Calculated properties

| crystal | space group | case | measured | theory | remark | surface energy per unit area [J/m^2] |
|---|---|---|---|---|---|---|
| pilsenite (Bi4Te3) | - | (11-20) slab, 6.7 Å film | - | PBE+D3(BJ) | doubtful: it includes the strain energy of another functional's geometry | 0.60 |
| hcp scandium | - | (0001) slab, 20.3 Å film | - | rSCAN | doubtful: it includes the strain energy of another functional's geometry | 1.35 |
| cubic NiAg3 | Pm-3m | (111) slab, 6.8 Å film | - | PET-OMAD-S (machine-learned potential) | - | 1.19 |
| monoclinic GaAl2 | C2/m | (001) slab, 4.7 Å film | - | PBE | - | 0.67 |
| monoclinic SnGeTe2 | C2/m | (11-20) slab, 8.6 Å film | - | PBEsol | - | 0.31 |
| orthorhombic Sr2HfO4 | Pbam | (010) slab, 10.3 Å film | - | PBE | - | 1.09 |
| tetragonal MgCdSe2 | I-42d | (110) slab, 10.6 Å film | - | MACE-MPA-0 (machine-learned potential) | - | 0.36 |
| NaFeAs | P4/nmm | (100) surface, 5.8 Å film | - | PBEsol | doubtful | 1.10 |
| AuGa2 | Fm-3m | (111) surface, 14.1 Å film | - | PET-OMAD-S (machine-learned potential) | - | 0.65 |
| cubic lead chloride (PbCl2) | Fm-3m | (110) slab, 4.9 Å film | - | PBEsol | - | 0.12 |
| orthorhombic zirconium titanate (ZrTiO4) | Pmn2_1 | (100) slab, 3.9 Å film | - | PBE | doubtful: it includes the strain energy of another functional's geometry | 0.38 |
| monoclinic YInScAlN4 | Cm | (010) slab, 8.8 Å film | - | SevenNet-0 (machine-learned potential) | - | 0.96 |
| antifluorite potassium selenide | Fm-3m | (111) slab, 4.3 Å film | - | PBE+D3 | doubtful: it includes the strain energy of another functional's geometry | 0.23 |
| antifluorite magnesium stannide | - | (111) slab, 15.6 Å film | - | PBE | doubtful: it includes the strain energy of another functional's geometry | 0.44 |
| tetragonal In2AlSb3 | I-4m2 | (100) slab, 4.6 Å film | - | PBE | - | 0.34 |
| monoclinic KSbS2 | C2/c | (001) slab, 8.9 Å film | - | r²SCAN | doubtful: it includes the strain energy of another functional's geometry | 0.17 |
| vacancy-ordered double perovskite cesium hexachlorostannate | Fm-3m | (110) slab, 14.6 Å film | - | PBEsol | - | 0.10 |
| hexagonal TiNbInC | P-6m2 | (11-20) slab, 7.9 Å film | - | PET-MAD-S 1.6 (machine-learned potential) | - | 2.35 |
| monoclinic PtCu3 | C2/m | (010) slab, 8.1 Å film | - | PBEsol | - | 2.04 |
| CsCl-type CoTi | - | (110) slab, 4.2 Å film | - | PET-OMat-S (machine-learned potential) | - | 1.71 |
| trigonal In2BiTe3 | P-3m1 | (10-10) slab, 7.7 Å film | - | PBE | doubtful: it includes the strain energy of another functional's geometry | 0.28 |
| rock salt scandium nitride | Fm-3m | (001) slab, 6.7 Å film | - | PBE | doubtful: it includes the strain energy of another functional's geometry | 1.15 |
| antifluorite Li2Te | Fm-3m | (111) surface, 11.2 Å film | - | PBEsol | - | 0.27 |
| CdO | Fm-3m | (110) surface, 11.8 Å film | CdO (Fm-3m): mean surface energy = 0.5 J/m² (rough surface enthalpy from heat of dissolution of powder, heat of solution calorimetry) | PBE | - | 1.16 |
| alpha-PbO2-type tin dioxide | - | (001) slab, 7.9 Å film | - | LDA | doubtful: it includes the strain energy of another functional's geometry | 1.83 |
| delta′-NbN | P63/mmc | (10-10) surface, 7.7 Å film | - | PBE | doubtful: it includes the strain energy of another functional's geometry | 2.28 |
| tetragonal thorium digermanide (ThGe2) | I4_1/amd | (110) slab, 7.1 Å film | - | r²SCAN | - | 0.89 |
| orthorhombic KCNS | - | (010) slab, 16.4 Å film | - | r²SCAN | - | 0.21 |
| Al4P3As | Cm | (010) surface, 7.8 Å film | - | PBEsol | - | 0.92 |
| orthorhombic Ta2VC3 | Immm | (001) slab, 13.7 Å film | - | PET-MAD-S 1.6 (machine-learned potential) | - | 3.61 |
| hexagonal MnZn3 | P6_3/mmc | (0001) slab, 4.3 Å film | - | PET-OMat-S (machine-learned potential) | - | 0.90 |
| Ta2NbC3 | P-3m1 | (10-10) surface, 8.2 Å film | - | PET-OMat-S (machine-learned potential) | - | 3.03 |